Computed values

crystal	case	functional	remark	EIS − [E(neutral passivated site) + E(H2O, gas)] [eV]	transition-state energy relative to the isolated neutral passivated site and gas-phase H2O [eV]	ΔE of the final state (reference: passivated site alone at q = 0 and free H2O) [eV]
threefold-coordinated Ga with a dangling bond, bonded to two As and one O, near the interface of Al2O3 on the cation-terminated In0.5Ga0.5As(001) surface	0.5 Å into the In0.5Ga0.5As from interface 2, the lower cation-terminated (001) face of In0.5Ga0.5As against Al2O3, total charge 0, reaction: Ga-Cl + H2O → Ga-OH + HCl	r2SCAN	one path at one site in one model; not checked against measurements	0.34	1.99	1.95